Crystal & Space group & System & Method & Result & observed \\
\hline
KLaZr2O6 & I-42m & -2.4% biaxial strain in the (001) plane & r2SCAN & length of lattice vector a 5.608 Å; c-axis length 8.564 Å; D_calc 5.627 g/cc; mean nearest-neighbor separation 2.184 Å; shortest Zr nearest-neighbour distance 2.061 Å; d_max from Zr to its first coordination shell 2.141 Å & - \\
Pb2ZrTiO6 & P4/mmm & at 3 GPa & PBE & length of lattice vector a 4.076 Å; c-axis length 8.067 Å; D_calc 8.046 g/cc; mean nearest-neighbor separation 2.152 Å; shortest Pb nearest-neighbour distance 2.791 Å; d_max from Pb to its first coordination shell 2.946 Å & - \\
LuNbO4 & P-4m2 & at 4 GPa & PBEsol & length of lattice vector a 3.518 Å; c-axis length 5.251 Å; D_calc 8.479 g/cc; mean nearest-neighbor separation 2.061 Å & - \\
LaKO2 & P63/mmc & at 1 GPa & PBEsol & length of lattice vector a 3.727 Å; c-axis length 14.24 Å; D_calc 4.071 g/cc; mean nearest-neighbor separation 2.430 Å; shortest La nearest-neighbour distance 2.430 Å; d_max from La to its first coordination shell 2.430 Å & LaKO2 (α-NaFeO2 type, R-3m) at ambient pressure: density 4.72 g/cm³ (X-ray density) \\